DFT results

According to r²SCAN+rVV10, one Ar atom in amorphous Ga2O3 network (transition-state structure in one cell's limiting constriction, whose centre lies 2.05 Å from the nearest atom of the undistorted network, shortest contact 2.48 Å from guest Ar to host Ga) (remark: a learned potential made the glass; bonds of the glass change; one of the path's saddles is unconfirmed, so the barrier may be too low; a lower path may be missing) has a Bader effective charge of argon of -0.04 e, a max. glass-atom displacement of 1.09 angstrom, a strain energy E_strain of the host glass of 1.93 eV and a residual network strain energy once the penetrant is removed of 0.04 eV.